Simulation summary

[hybrid DFT (HSE06)] PuICl [C2/m]: calculated VBM–CBM gap = 0.13 eV
[DFT (r2SCAN)] CuTmSi [P63/mmc]: interband part of Im ε(ω) at a photon energy of 0.5 eV = 6.1, interband part of Im ε(ω) at a photon energy of 0.75 eV = 14, interband part of Im ε(ω) at a photon energy of 1 eV = 60, interband part of Im ε(ω) at a photon energy of 1.25 eV = 38, interband part of Im ε(ω) at a photon energy of 1.5 eV = 23, interband part of Im ε(ω) at a photon energy of 2 eV = 16
[DFT (r2SCAN)] WTa2 [P-3m1]: distance between the nearest tantalum and tungsten atoms = 2.79 Å
[hybrid DFT (HSE06)] Pd4SrF12 [Im-3]: calculated Eg^dir = 0.49 eV
[r²SCAN+rVV10] C11H8AgN5O3 [P-1]: ΔEf = 0.00 eV atom⁻¹
[r²SCAN+U] V3Li2Si3O10 [C2/c]: atomic volume = 10.8 Å³/atom
[r²SCAN+rVV10] C20H18S2 [Cmc21]: average Bader charge of C = -0.06 e, average Bader charge of H = 0.06 e, average Bader charge of S = 0.08 e
[r²SCAN+U+rVV10 shifted to the HSE06 gap] MnTlCsCl4 [P21/m]: optical absorption edge at 1 μm⁻¹ (direct transitions only) = 4.71 eV, calculated absorption onset energy minus bandgap = 0.13 eV, optical absorption edge at 10 μm⁻¹ (direct transitions only) = 5.35 eV, linear absorption coefficient (direct transitions, 589 nm) = 0.00 per μm, theoretical maximum power conversion efficiency of a 0.5 μm thick solar cell from direct absorption = 0.0 %
[DFT (r2SCAN)] CoFeAs [F-43m]: on-site magnetic moment m_Fe = 3.05 Bohr magnetons, on-site magnetic moment m_Co = 1.04 Bohr magnetons
[DFT (r2SCAN)] Sn4PdIr3La2 [P-4m2]: atomic volume = 22.2 Å³/atom
[DFT (r2SCAN)] ZnWNb2 [P4/mmm]: absorption cross section per unit volume of a small sphere in water from 400 to 700 nm = 10 μm²/μm³, absorption cross section per unit volume of a small sphere in water from 700 to 1350 nm = 3.3 μm²/μm³
[DFT (r2SCAN)] Sn2MnY6 [P-62m]: yttrium 4d density of states at the Fermi energy per eV per yttrium atom = 0.65, manganese 3d density of states at the Fermi energy per eV per manganese atom = 0.56, tin 5s density of states at the Fermi energy per eV per tin atom = 0.008, tin 5p density of states at the Fermi energy per eV per tin atom = 0.19
[DFT (r2SCAN)] NiAsSe [Pca21]: mean interband ε″ (800–2500 nm) = 20
[DFT (r2SCAN)] In2SnO5 [Pnma]: single-crystal elastic constant C11 = 262 GPa, single-crystal elastic constant C12 = 163 GPa, single-crystal elastic constant C13 = 111 GPa, single-crystal elastic constant C22 = 287 GPa, single-crystal elastic constant C23 = 140 GPa, single-crystal elastic constant C33 = 245 GPa
[DFT (r2SCAN)] ZnNi6V [P4/mmm]: 3d-projected electron count per V site in the occupied bands = 3.9, occupied V 3d band centre relative to EF = -2.81 eV, 3d-projected electron count per Ni site in the occupied bands = 8.9, occupied Ni 3d band centre relative to EF = -2.07 eV, 3d-projected electron count per Zn site in the occupied bands = 10, occupied Zn 3d band centre relative to EF = -7.29 eV
[r²SCAN shifted to the HSE06 gap] CuSeO4 [P-1]: static refractive index n(0) = 1.79, clamped-ion dielectric permittivity ε(∞) = 3.20, index of refraction at 589 nm = 1.82, Δn (long-wavelength limit) = 0.122, birefringence Δn at 589 nm = 0.146, Abbe number (νd) = 29